Calculated properties

Formula  Space group  Method  B<sub>0</sub> [GPa]
Al<sub>6</sub>C<sub>3</sub>N<sub>2</sub>  R-3m, no. 166  DFT-r2SCAN  182
tetragonal Sr<sub>8</sub>Fe<sub>8</sub>O<sub>23</sub>  -  DFT-r2SCAN  159
Li<sub>2</sub>BaMg<sub>2</sub>Si<sub>2</sub>  R-3m, no. 166  r2SCAN+rVV10  43
InAlBiAs  I2<sub>1</sub>2<sub>1</sub>2<sub>1</sub>, no. 24  DFT-r2SCAN  50
trirutile NiSb<sub>2</sub>O<sub>6</sub>  -  r2SCAN+U+rVV10  207
KScSe2  R-3m  DFT-r2SCAN  45
HfTa<sub>2</sub>C<sub>3</sub>  Immm, no. 71  DFT-r2SCAN  309
Pb<sub>6</sub>IrO<sub>12</sub>  R-3, no. 148  DFT-PBEsol  119